DFT results

| Formula | Symmetry | System | Theory | Result | observed |
|---|---|---|---|---|---|
| Sc4In3N7 | R-3m | -2% (0001) biaxial strain | DFT-PBE | unit-cell parameter a 3.194 Å; c lattice constant 55.85 Å; calculated density 6.283 g/cc; average nearest-neighbor distance ⟨dNN⟩ 2.258 Å; min. In–1NN distance 2.308 Å; first-shell In bond distance (max.) 2.313 Å | - |
| SrHfO3 | Imma | ε_[100] = -1%, uniaxial | DFT-PBEsol | unit-cell parameter a 5.698 Å; b-axis lattice constant 8.097 Å; c lattice constant 5.797 Å; calculated density 7.800 g/cc; average nearest-neighbor distance ⟨dNN⟩ 2.151 Å; min. Sr–1NN distance 2.500 Å | unstrained SrHfO3 (perovskite): density = 7.74 g/cm³ (from unit-cell volume) |